{"compound": "IrRu3", "space_group": "P63/mmc", "system": "Cu-for-Ru substitution, 1 in 18", "method": "PET-OMat-S (machine-learned potential)", "energy of substitution [eV]": 0.89}
{"compound": "In4PdZn", "space_group": "P4/mmm", "system": "Tl-for-In substitution, 1 in 16", "method": "r2SCAN", "energy of substitution [eV]": 0.52}
{"compound": "O4SiZn2-II", "system": "Se-for-Si substitution, 1 in 6", "method": "PBEsol", "energy of substitution [eV]": 8.18}
{"compound": "Cd7STe6", "space_group": "R3m", "system": "Ga substituting for Cd (site 5 of 7), 1 in 21", "method": "vdW-DF2", "remark": "doubtful: it includes the strain energy of another functional's geometry", "energy of substitution [eV]": 0.43}
{"compound": "CuMoTi", "space_group": "P4/nmm", "system": "Zr-for-Ti substitution, 1 in 8", "method": "MACE-MPA-0 (machine-learned potential)", "energy of substitution [eV]": 0.24}
{"compound": "BO2SeY", "space_group": "Cmc21", "system": "S-for-O substitution (next to 2 B), 1 in 12", "method": "r2SCAN", "energy of substitution [eV]": 4.11}
{"compound": "M-type LuO4Ta", "space_group": "C2/c", "system": "Zn-for-Ta substitution, 1 in 4", "method": "r2SCAN", "energy of substitution [eV]": 11.43}
{"compound": "C3Hf3NZr", "space_group": "Cm", "system": "P-for-N substitution (next to 3 Hf and 3 Zr), 1 in 6", "method": "HSE06", "energy of substitution [eV]": 2.43}
{"compound": "Ag3AuBa2Sn4", "space_group": "P-4m2", "system": "In-for-Au substitution, 1 in 4", "method": "PBEsol", "energy of substitution [eV]": 0.17}
{"compound": "IrPZr", "space_group": "P31m", "system": "Fe-for-Ir substitution, 1 in 9", "method": "HSE06", "remark": "doubtful", "energy of substitution [eV]": 0.49}
{"compound": "BeLi2SiTe4", "space_group": "I-4", "system": "Mg-for-Be substitution, 1 in 4", "method": "BEEF-vdW", "energy of substitution [eV]": -0.97}
{"compound": "Hg3SSe2", "space_group": "Cc", "system": "Zn-for-Hg substitution (site 3 of 3), 1 in 18", "method": "r2SCAN+SOC", "remark": "doubtful: it includes the strain energy of another functional's geometry", "energy of substitution [eV]": -1.11}
{"compound": "Al3As5B2", "space_group": "I-4m2", "system": "Ge-for-B substitution, 1 in 10", "method": "r2SCAN", "energy of substitution [eV]": 0.09}
{"compound": "CsI3Mg", "space_group": "P63/mmc", "system": "Br-for-I substitution, 1 in 18", "method": "PBEsol", "energy of substitution [eV]": -0.53}
{"compound": "delta-Pd2Al3", "space_group": "P-3m1", "system": "Cu substituting for Pd, 1 in 18", "method": "rVV10", "remark": "doubtful: it includes the strain energy of another functional's geometry", "energy of substitution [eV]": 1.28}
{"compound": "D019 Ir3W", "space_group": "P63/mmc", "system": "Rh-for-W substitution, 1 in 6", "method": "PBEsol", "energy of substitution [eV]": 1.78}